Compound, Case, Functional, Remark, Result
near-surface O out-diffusion in Cu(111), "the most weakly bound atom of an adsorbed layer of 5.9 O atoms/nm² (3 per cell), with the others left on the surface, from its most stable site up to 2.15 Å deep to that on the surface", BEEF-vdW on rescaled rev-vdW-DF2 geometries, not checked against measurements; a host atom moved far off its site; the saddle leads to a state with another adatom moved, overall barrier (without zero-point energy) 0.29 eV
pristine (101) facet of anatase TiO₂, "etch step *Ti + *OH + HCl(g) → *Ti-Cl + H2O(g) (HCl turning OH into H2O; once the site has reacted with 1 HCl), 1.16 nm² cell", HSE06-D3(BJ)//r2SCAN+rVV10, not checked against measurements; a higher saddle may lie on the way; the barrier may be largely the molecule's release from another site, "overall barrier (largest rise from any state to a later one, desorption included) 0.69 eV"
"hydroxylated monoclinic HfO2(-111), with 2.3 terminal OH and 2.3 bridging OH per nm²", "reaction O-H* + Cu(acac)2 → O-Cu(acac)* + Hacac (first ligand exchange), 1.31 nm² cell", HSE06-D3(BJ)//r2SCAN+rVV10, r2SCAN+rVV10 missed its lab check on barriers; a higher saddle may lie on the way; a lower path may exist, "overall barrier (largest rise from any state to a later one, desorption included) 2.03 eV"
"fluorinated wurtzite ZnO(10-10), with 11.9 F per nm²", "ligand transfer F* + Sn(CH3)4 → CH3* + SnF(CH3)3, which hands CH3 to a top Zn atom (originally bonded to 4 F and 1 O), 1.34 nm² cell", HSE06-D3(BJ)//r2SCAN+rVV10, "r2SCAN+rVV10 missed its lab check on barriers; a more strongly bound state lies off this path; the surface is metastable, as it has a lower form", "overall barrier (largest rise from any state to a later one, desorption included) 1.05 eV"
diffusion of subsurface O toward the Si/Ti-terminated Ti₅Si₃(0001) surface, "the most weakly bound atom of an adsorbed layer of 4.2 O atoms/nm² (2 per cell), with the others left on the surface, from its most stable site up to 2.15 Å deep to that on the surface", RPBE on rescaled rev-vdW-DF2 geometries, not checked against measurements; the saddle leads to a state with another adatom moved, overall barrier (without zero-point energy) 2.26 eV
inward transport of fluorine atoms at the (111)-oriented molybdenum surface, "1.9 F atoms/nm², from its most stable site up to 2.15 Å deep to that 2.15 to 4.3 Å deep", rev-vdW-DF2, not checked against measurements, overall barrier (without zero-point energy) 0.75 eV; zero-point correction to the barrier 0.01 eV; rate prefactor (300 °C) 2.5e+12 s⁻¹
outward diffusion of O at the Co/Si-terminated CoSi2(110) surface, "the most weakly bound atom of an adsorbed layer of 9.9 O atoms/nm² (8 per cell), with the others left on the surface, from its most stable site 2.15 to 4.3 Å deep to that up to 2.15 Å deep", RPBE on rescaled rev-vdW-DF2 geometries, not checked against measurements, overall barrier (without zero-point energy) 0.67 eV
outward diffusion of O at the Si/Ti-terminated C54-TiSi2(131) surface, "axes a < b < c, the most weakly bound atom of an adsorbed layer of 5.4 O atoms/nm² (4 per cell), with the others left on the surface, from its most stable site 2.15 to 4.3 Å deep to that up to 2.15 Å deep", RPBE on rescaled rev-vdW-DF2 geometries, not checked against measurements, overall barrier (without zero-point energy) 0.05 eV